* amorphous InGaZnO4, O atom (bonded to 1 In and 3 Zn; 3.32 Å from the defect) at interstitial H (charge -1; as a hydroxyl; nearest metals Zn at 2.3 Å, Zn at 2.5 Å, Ga at 2.6 Å, Zn at 2.6 Å and Ga at 2.7 Å): DFT-r2SCAN (remark: such values missed their lab check; a learned potential made the glass; metals trap two of the electrons, and in HSE06 such forms are almost never as stable as charge +1; the sign means little, as η is near 1) ¹⁷O quadrupole coupling C_Q (eQV_zz/h) -2.28 MHz, EFG asymmetry parameter η 0.96